{"compound": "reaction Cu(cyclo[CH2CH2CHCHCH2CHCHCH])* → Cu* + cyclo[CH2CH2CHCHCH2CHCHCH]* on Al/Cu-terminated η2-CuAl(001) (axes b < c < a)", "method": "rev-vdW-DF2", "remark": "the saddle has no imaginary mode on a rigid slab", "d_TS(Cu-C), breaking bond [Å]": 2.22, "net Bader charge of the adsorbate at the transition state [e]": -2.05, "E_ZPE(TS) − E_ZPE(IS) [eV]": -0.05}